First-principles data

With PBE0-D3(BJ)//ωB97X-D3(BJ), we obtain for the gas-phase ion-pair formation e⁻ + AlH2(AsH3) → AlH2⁻ + AsH3⁺ + e⁻ (remark: not checked against measurements) a thermochemical threshold energy at 0 K of 9.23 eV.

With PBE0-D3(BJ)//ωB97X-D3(BJ), we obtain for the gas-phase ion-pair formation e⁻ + AlMe2(StBu) → AlMe(StBu)⁺ + CH3⁻ + e⁻ (remark: not checked against measurements) a thermochemical threshold energy at 0 K of 9.42 eV.

With ωB97M-V//ωB97X-D3(BJ), we obtain for the dissociative ionization channel e⁻ + As(SiH3)3 → As(SiH3)2⁺ + SiH3 + 2e⁻ (gas phase, rearranged cation) (remark: not checked against measurements) a thermochemical threshold energy at 0 K of 10.78 eV.

With B2GP-PLYP-D3(BJ)//ωB97X-D3(BJ), we obtain for electron-impact ion-pair formation from gas-phase PtI2 giving PtI⁺ and I⁻ (remark: not checked against measurements) a thermochemical threshold energy at 0 K of 8.49 eV.